crystal	case	method	remark	zinc-67 quadrupolar coupling C_Q [MHz]
a-InZnO (In:Zn = 1:2)	Zn atom (bonded to 4 O; 3.79 Å from the defect) at an O vacancy (charge +2; the missing O was bonded to 1 In and 3 Zn; nearest metals Zn at 2.0 Å, Zn at 2.1 Å, Zn at 2.5 Å, In at 2.8 Å and In at 2.9 Å)	HSE06 on r2SCAN geometries	such values missed their lab check; a learned potential made the glass; includes a lasting rearrangement of the glass	-19.0